bare, unpassivated (-111) surface of the monoclinic polymorph of ZrO2, C atom (bonded to 3 H and C; one of 6 alike) of intact adsorbed SiH2(NHtBu)2, surface coverage 0.75 nm⁻² by r²SCAN on r²SCAN+rVV10 geometries => Bader charge of C (ground state) -0.04 e, Bader charge of C (with the core hole, counting its charge) -1.11 e, adsorbate's gain of Bader electrons with the core hole (which overstates the charge transfer) 0.12, range of the initial-state C 1s shifts over the like atoms (highest less lowest) 0.36 eV
fluorinated (-111) face of monoclinic-phase HfO2 carrying 18.3 fluorine atoms per square nanometer, C atom (bonded to 3 H and C; C-C 1.51 Å; one of 3 alike) of intact adsorbed Si(OEt)4, surface coverage 0.76 nm⁻² by r²SCAN on r²SCAN+rVV10 geometries (remark: the surface is metastable, as it has a lower form; a bond of the surface opens) => Bader charge of C (ground state) -0.04 e, Bader charge of C (with the core hole, counting its charge) -1.11 e, adsorbate's gain of Bader electrons with the core hole (which overstates the charge transfer) 0.06, range of the initial-state C 1s shifts over the like atoms (highest less lowest) 0.26 eV